Simulation summary

a vacancy of O at the head-to-tail 90° domain wall on (011) in polar orthorhombic (Pca21) Hf0.5Zr0.5O2 (a twin that exchanges b and c, by the operation (a,c,b), cations ordered in planes that alternate along a, charge 0, defect at (0.25, 0.75, 0.75) of the non-polar parent's cell, 3-fold O site, one defect per 75 Å² of wall) was studied in LDA on r2SCAN+rVV10 geometries (remark: not checked against measurements; the wall slides freely from some places), where its binding energy of the defect to the domain wall, positive for attraction equals 0.256 eV.

a vacancy of O at the 180° domain wall on (010) in polar orthorhombic (Pca21) HfO2 (with the tetragonal pattern reversed and the polar layers in register, which is locally Pbca, at +1% biaxial strain across the polar axis, charge +2, defect at (0.25, 0.75, 0.25) of the non-polar parent's cell, 3-fold O site, one defect per 53 Å² of wall) was studied in r2SCAN on r2SCAN+rVV10 geometries (remark: not checked against measurements; uncorrected for its images' field, which can attract the wall), where its binding energy of the defect to the domain wall, positive for attraction equals -0.001 eV and its absolute difference in defect energy between the two domains equals 0.000 eV.